First-principles data

* amorphous (SiO₂)₀.₈₁₅(TiO₂)₀.₁₂₇(P₂O₅)₀.₀₅₈: DFT (r2SCAN) (remark: a learned potential made the glass) static dielectric constant 4.523
* amorphous Ge₃₄Te₆₆ (at.%): DFT (r2SCAN) (remark: a learned potential made the glass) static dielectric constant 27.817